Computed values

Crystal; Space group; Case; Method; Remark; Result
In3BP2Sb2; Cm, No. 8; -; PBEsol; -; formation energy 0.15 eV per atom
W2MoSe6; P-6m2, No. 187; biaxially strained by -1.5% in the (0001) plane; PET-MAD-S 1.6+D3(BJ) (machine-learned potential); -; volume 20.7 Å³ per atom
CaPbTe2; P4/mmm, No. 123; -; LDA; -; electron effective mass 0.12 electron masses
NiCo2Al3; I4/mmm, No. 139; -; PBEsol; -; "elastic constant C13 171.6 GPa; elastic constant C33 208.3 GPa; elastic constant C44 143.8 GPa; largest spin moment on one atom 0.277 μB; Poisson's ratio (Hill average) 0.319; longitudinal speed of sound in a polycrystal 6.755 km/s"
Zn2SSe; I-42d; -; PET-OMat-S (machine-learned potential); -; "shear modulus (Hill average) 30.76 GPa; Young's modulus (Hill average) 79.12 GPa; elastic constant C11 87.40 GPa; elastic constant C12 48.65 GPa; elastic constant C13 48.90 GPa; elastic constant C33 87.06 GPa"
C4H7BrINTe2; Cc, No. 9; -; HSE06; -; "calculated smallest direct gap 2.782 eV; hole mass (harmonic mean over directions) 2.323 m_e"
RbLiAg2Se2; C2/m, No. 12; -; r2SCAN+D3(BJ)-ATM; -; "lowest optical phonon at the zone centre (negative if imaginary) 32.26 cm⁻¹; mean electronic relative permittivity 4.299; long-wavelength refractive index (mean over directions) 2.074"
AgAuCdSiSe4; I-4, No. 82; -; WC; -; volume 25.0 Å³ per atom
MgZn4Se4Te; Imm2; -1.2% biaxial strain in the (001) plane; r2SCAN; -; volume 24.3 Å³ per atom
calcite-type manganese carbonate; -; uniaxially strained by +1% along [0001]; LDA; -; calculated smallest direct gap 2.062 eV
ScPd3B; Pm-3m; -; r2SCAN; -; formation energy -0.55 eV per atom
NbVB6; Cm, No. 8; -; PBEsol; -; formation energy -0.48 eV per atom
CoS2O7; P-1, No. 2; -; AM05; -; calculated band gap 0.00 eV
HgZnSeTe; P1, No. 1; P1 chemical order, 58% hetero-pairs; HSE06; -; formation energy -0.50 eV per atom
AuCl3; P21/c; at 1 GPa; HSE06+D3; -; calculated band gap 2.49 eV
ScPdNS; P4/mmm; -; LDA; -; formation energy -0.96 eV per atom
titanium carbide; P63/mmc, No. 194; under 8 GPa; BLYP; -; "density of states within about 0.2 eV of the Fermi level 0.261 states/eV per atom; mean Fermi velocity 4.064 10⁵ m/s"
Ta6FeAlGa; P-6, No. 174; +1% strain along the [0001] axis, no transverse cell relaxation; BEEF-vdW; -; density of states within about 0.2 eV of the Fermi level 0.599 states/eV per atom
ordered Mg0.875Zn0.125; P-6m2, No. 187; uniaxially strained by +1% along [1-100]; PBEsol; doubtful; density of states within about 0.2 eV of the Fermi level 0.329 states/eV per atom
cobalt carbodiimide; P63/mmc, No. 194; -; OFR2; -; density of states within about 0.4 eV of the Fermi level 0.357 states/eV per atom
Nb3VAu2; P1, No. 1; -; HSE06; -; formation energy -0.10 eV per atom
TaRhCoZn; F-43m, No. 216; biaxially strained by +2.4% in the (110) plane; PET-OMat-S (machine-learned potential); -; volume 14.4 Å³ per atom
YSc2SiC; P4/mmm, No. 123; -; HSE06; -; formation energy -0.71 eV per atom
Ge7C; P-43m, No. 215; +1.6% biaxial strain in (111), no Poisson relaxation; PBEsol; -; "density of states within about 0.2 eV of the Fermi level 0.099 states/eV per atom; energy relative to the unstrained cell 6.021 meV/atom; mean in-plane stress, positive in tension 3.054 GPa"
Au4Ge; I-42m, No. 121; constrained to the Au4Si lattice; PBEsol; -; calculated band gap 0.00 eV
RaSrCaFeSe6; F-43m, No. 216; -; PBEsol; -; lowest optical phonon at the zone centre (negative if imaginary) -42.18 cm⁻¹
LaHgPb; P63mc, No. 186; -; PET-MAD-S 1.6 (machine-learned potential); doubtful: it relaxed to a cell whose proportions differ from the given one's by over 8%; volume 29.2 Å³ per atom
In2VCl5Br; I4mm, No. 107; -; PBEsol+DMFT; -; "largest lasting moment of a d shell in the paramagnet 1.804 μB; largest instantaneous moment of a d shell 2.291 μB; mass enhancement of the quasiparticles 3.610"
TaHgCu; P4/nmm, No. 129; -; PET-OMat-S (machine-learned potential); without LO-TO splitting; highest zone-center phonon 180 cm⁻¹
In2RuAlO6; R-3; on the lattice of Bi2RuAlO6; rSCAN; -; "density of states within about 0.2 eV of the Fermi level 0.222 states/eV per atom; spin polarisation near the Fermi level -99.47 %; largest spin moment on one atom 0.863 μB"
Cr4Mo3; C2/m, No. 12; +2.25% biaxial strain in (001), no Poisson relaxation; r2SCAN; -; "reflectance at 589 nm 63.99 %; refractive index at 589 nm 4.114; extinction coefficient at 589 nm 4.420; refractive index at 193 nm 0.773; extinction coefficient at 193 nm 2.752"
Pb6S5Se; C2/m, No. 12; uniaxially strained by -0.8% along [100]; HSE06; -; "lattice constant a 7.288 Å; lattice constant b 12.76 Å; lattice constant c 7.373 Å; density 7.617 g/cm³; mean distance to the nearest neighbour 2.971 Å; shortest distance from Se to its first shell of neighbours 3.044 Å"